DFT results

Rh2Pt7 (space group P-31m), neutral Pt vacancy (next to 10 Pt and 2 Rh), 27-atom cell, Rh-rich by OFR2 (remark: doubtful: it includes the strain energy of another functional's geometry) -> energy of formation 0.9 eV
Hf3TaRh2 (space group P4/mmm), (110) surface plane, 4.6 Å film by r2SCAN meta-GGA -> electronic density of states near the Fermi level (within about 0.2 eV) 0.794 states/eV per atom
PtAu3In2 (space group C2/m) by HSE06 hybrid DFT (remark: doubtful: it includes the strain energy of another functional's geometry) -> formation energy per atom -0.3 eV per atom
Ta2TiSiC4 (space group P3m1), Sc incorporated on the Ta sublattice (site 1 of 2), 1 in 8 by HSE06 hybrid DFT -> ΔE_sub -1.0 eV
AuCu3Al2 (space group I41/amd), (001) surface plane, 23.0 Å film by HSE12s (remark: doubtful) -> electronic density of states near the Fermi level (within about 0.2 eV) 0.212 states/eV per atom
HfZrS2Te2 (space group P2/m) by r2SCAN+D3(BJ) -> unit-cell edge length a 6.540 Å, unit-cell parameter b 3.794 Å, unit-cell parameter c 6.548 Å, density ρ 6.062 g/cm³, mean distance to the closest neighbouring atom 2.654 Å, ∠(a, c) of the conventional cell 96.67 deg
Zr3TiMoC5 (space group Cm), neutral C vacancy (site 3 of 5), 30-atom cell, from the pure elements by DFT (PBEsol) -> energy of formation 0.5 eV
cadmium monoxide (space group Fm-3m), (001) surface plane, 16.5 Å film by r2SCAN meta-GGA -> surface energy per unit area 0.8 J m⁻² [measured: CdO (Fm-3m): mean surface energy = 0.5 J/m² (rough surface enthalpy from heat of dissolution of powder, heat of solution calorimetry)]
barium hexafluoroplumbate(IV) (space group R-3m), neutral H interstitial, 24-atom cell by PBEsol+D3 -> net spin magnetisation per cell 1 μ_B, maximum spin magnetic moment on a single atom 0.324 μ_B
K2BeO2 (space group P21/c), (010) surface plane, 8.6 Å film by DFT (PBEsol) -> E_vac − E_CBM 1.4 eV
Cr5Ir (space group P4/mmm), Ni incorporated on the Ir sublattice, 1 in 4 by r2SCAN meta-GGA (remark: doubtful) -> unit-cell edge length a 2.973 Å, unit-cell parameter c 8.918 Å, mean distance between the dopant and its 14 nearest neighbours 2.743 Å, change in cell volume per atom -0.195 %
Nb4W3Mo2 (space group P-3m1) by DFT (PBEsol) -> electronic density of states near the Fermi level (within about 0.2 eV) 0.504 states/eV per atom, arithmetic mean of the Voigt and Reuss shear moduli 99.45 GPa, Young's modulus E in the Hill approximation 263.2 GPa, elastic modulus C11 376.1 GPa, elastic modulus C12 182.4 GPa, elastic modulus C13 190.8 GPa
SrPt2In2 (space group P-1), Pb incorporated on the In sublattice (4-fold site), 1 in 12 by HSE06 hybrid DFT (remark: doubtful: it includes the strain energy of another functional's geometry) -> ΔE_sub 0.5 eV
Zr6CI12 (space group R-3) by r2SCAN meta-GGA -> unit-cell edge length a 14.82 Å, unit-cell parameter c 10.33 Å [measured: a = 14.508, c = 10.007 Å (hexagonal axes)]
MgSc2Au (space group P4/mmm), neutral Mg-on-Au antisite, 32-atom cell by r2SCAN+D3(BJ) -> electronic density of states near the Fermi level (within about 0.4 eV) 0.625 states/eV per atom
Cs2CoSiO4 (space group Cmc21), V substituting for Si, 1 in 4 by DFT (PBEsol) -> calculated E_LUMO − E_HOMO 0.113 eV
BiO2 (space group Pnna), Sn substituting for Bi (site 1 of 2), 1 in 16 by HSE06 hybrid DFT (remark: doubtful: it includes the strain energy of another functional's geometry) -> ΔE_sub 0.6 eV
WReTe4 (space group P-1), sheet, 2 layers by OFR2 -> electronic density of states near the Fermi level (within about 0.2 eV) 0.315 states/eV per atom
wurtzite ZnO (space group P63mc), Te substituting for Zn, 12.5% Te by HSE06 hybrid DFT (remark: doubtful) -> calculated largest gap near E_F 1.704 eV [measured: undoped ZnO (P63mc): band gap = 3.4 eV (298 K)]
HfTi2Zn3 (space group P4/mmm), neutral Zn vacancy (next to 8 Ti and 6 Zn), 24-atom cell, from the pure elements by WC (remark: doubtful: it includes the strain energy of another functional's geometry) -> energy of formation 2.2 eV
GaGe2Sb (space group I-42d), neutral Ga on the Sb site, 32-atom cell, from the pure elements by SevenNet-0 (machine-learned potential) -> energy of formation -0.1 eV
FeRh4ZnPb2 (space group P4/mmm) by vdW-DF-cx -> magnetic moment per atom 0.5 μB per atom
Sb4STe5 (space group C2/m), sheet, 1 layer by rVV10 -> formation energy per atom -0.1 eV per atom
Ag3Zn3In (space group P63/m), (0001) surface plane, 11.6 Å film by rev-vdW-DF2 (remark: doubtful: it includes the strain energy of another functional's geometry) -> surface energy per unit area 0.8 J m⁻²